DFT results

Compound  Case  Method  Intramolecular C–N bond length of the adsorbed species [Å]  Intramolecular N–Si bond length of the adsorbed species [Å]  Maximum Si-H bond length within the adsorbate [Å]
SiH3N(CH3)2/Si-terminated Mo3Si(110) with an Cl precoverage of 8.9 nm⁻²  simulation cell of 1.35 nm² in the surface plane  rev-vdW-DF2  1.45  1.74  1.50